- ZB indium arsenide, H_{i}, in the q = +1 charge state: HSE06 (remark: rough, as an atom is too loosely held to be harmonic) stretching force constant between H and As (the nearest As) 15.1 eV/Å², stretching force constant between H and In (the nearest In) 0.5 eV/Å², stretching force constant between H and In (the 2nd to 4th nearest In) 0.0 eV/Å²
- zinc-blende GaAs (F-43m), interstitial H, charge +1: HSE06 (remark: from a small supercell, whose images affect the defect strongly; rough, as an atom is too loosely held to be harmonic) stretching force constant between H and As (the nearest As) 14.2 eV/Å², stretching force constant between H and Ga (the nearest Ga) 0.9 eV/Å², stretching force constant between H and Ga (the 2nd to 4th nearest Ga) 0.1 eV/Å², stretching force constant between H and As (the 2nd to 4th nearest As) 0.5 eV/Å²